First-principles data

Crystal  Symmetry  Functional  Result
rhombohedral Hf2Rh3Sn2  R3m  r²SCAN  volume dependence of the magnetic moment, ∂ln m/∂ln V 0.43; bulk modulus B 169 GPa
rhombohedral K2NiRh3F12  R-3m  r2SCAN+U  mean atoms-in-molecules (AIM) basin volume for K 22.9 Å^3; mean atoms-in-molecules (AIM) basin volume for Ni 8.7 Å^3; mean atoms-in-molecules (AIM) basin volume for Rh 12.9 Å^3; mean atoms-in-molecules (AIM) basin volume for F 14.5 Å^3